DFT results

[r2SCAN+rVV10] organosilicate glass (SiCOH) with CH2 as a quarter of its bridges (modelled as Si32C16O48H32), reaction Si-C + CH3OH → Si-OCH3 + H-C of one molecule with one Si-C bond, at one 1.84 Å bond picked for a low product, with the attacked Si bonded to 3 O and 1 C, and the leaving C to 2 H and 2 Si at angles of 106°, 111° and 117° to the bond, at the transition state (remark: the glass is a bond-switching model): imaginary-mode wavenumber with the rest of the host held rigid = 979 1/cm, distance of the departing carbon atom from the attacked silicon atom = 2.25 Å, r(Si_attacked–O_molecule) = 1.79 Å, separation between the incoming molecule's O and the transferred H = 1.18 Å, C···H distance (leaving atom to transferred atom) = 1.36 Å
[r2SCAN+rVV10] amorphous SiOCN with 11% H (modelled as Si40O40N18C10H14), reaction Si-O + HCl → Si-Cl + H-O of one molecule with one Si-O bond, at one 1.63 Å bond picked for a low transition state and for a low product, with the attacked Si bonded to 4 O, and the leaving O to 2 Si at an angle of 144° to the bond, at the transition state (remark: the glass is a bond-switching model): imaginary-mode wavenumber with the rest of the host held rigid = 60 1/cm, distance of the departing oxygen atom from the attacked silicon atom = 1.79 Å, r(Si_attacked–Cl_molecule) = 2.66 Å, separation between the incoming molecule's Cl and the transferred H = 1.78 Å, O···H distance (leaving atom to transferred atom) = 1.07 Å
[r2SCAN+rVV10] hydrogenated amorphous silicon carbide (SiC:H) with 42% H (modelled as Si40C44H60), reaction Si-CH3 + CH3OH → Si-OCH3 + CH4 of one molecule with one Si-CH3 bond, at one 1.89 Å bond picked as typical, with the attacked Si bonded to 4 C, and the leaving C to 3 H and 1 Si at angles of 111°, 111° and 112° to the bond, at the transition state (remark: the glass is a bond-switching model): imaginary-mode wavenumber with the rest of the host held rigid = 913 1/cm, distance of the departing carbon atom from the attacked silicon atom = 2.48 Å, r(Si_attacked–O_molecule) = 2.01 Å, separation between the incoming molecule's O and the transferred H = 1.13 Å, C···H distance (leaving atom to transferred atom) = 1.43 Å
[r2SCAN+rVV10] non-crystalline SrTiO3, reaction Sr-O + H2 → Sr-H + H-O of one molecule with one Sr-O bond, at one 2.55 Å bond picked for a low transition state, with the attacked Sr bonded to 8 O, and the leaving O to 2 Ti and 2 Sr at angles of 99°, 118° and 155° to the bond, at the transition state (remark: a learned potential made the glass; other bonds change too; reducing the cations instead may be far more favourable; the attacked bond doesn't fully break): imaginary-mode wavenumber with the rest of the host held rigid = 280 1/cm, distance of the departing oxygen atom from the attacked strontium atom = 2.86 Å, Sr–H attack distance (target atom to the attacking atom of the molecule) = 2.49 Å, distance between the attacking H of the molecule and the transferred H = 0.95 Å, O···H distance (leaving atom to transferred atom) = 1.28 Å
[r2SCAN+rVV10] amorphous silicon oxycarbide with 9% C and no H (modelled as Si42C10O64), reaction Si-C + HCl → Si-Cl + H-C of one molecule with one Si-C bond, at one 1.97 Å bond picked for a low transition state, with the attacked Si bonded to 2 O and 2 C, and the leaving C to 4 Si at angles of 84°, 104° and 129° to the bond, at the transition state (remark: the glass is a bond-switching model): imaginary-mode wavenumber with the rest of the host held rigid = 412 1/cm, distance of the departing carbon atom from the attacked silicon atom = 2.34 Å, r(Si_attacked–Cl_molecule) = 2.67 Å, separation between the incoming molecule's Cl and the transferred H = 1.72 Å, C···H distance (leaving atom to transferred atom) = 1.29 Å
[r2SCAN+rVV10] non-crystalline WO3, reaction W-O + H2S → W-SH + H-O of one molecule with one W-O bond, at the top of the barrier, for one 1.94 Å bond picked for a low TS, first shell of attacked W: 5 O, of leaving O: 2 W, angle at that O: 105° (remark: a learned potential made the glass; other bonds change too; its cells are open ones, with large voids; the attacked bond doesn't fully break): imaginary-mode wavenumber with the rest of the host held rigid = 962 1/cm, distance of the departing oxygen atom from the attacked tungsten atom = 2.15 Å, r(W_attacked–S_molecule) = 2.55 Å, separation between the incoming molecule's S and the transferred H = 1.60 Å, O···H distance (leaving atom to transferred atom) = 1.23 Å